Simulation summary

With hybrid DFT (HSE06), we obtain for a V$_{Y}^{0}$ center (site 2 of 2) in Y$_3$MoC$_3$ (space group Cmcm) (28-atom cell, from the pure elements) (remark: doubtful: it includes the strain energy of another functional's geometry) an E$_{form}$ of 5.16 eV.

Calculations on a V$_{Se}^{0}$ center in LaSnSe (space group I4/mmm) (30-atom cell, from the pure elements) with DFT (r2SCAN) yield an E$_{form}$ of 3.47 eV.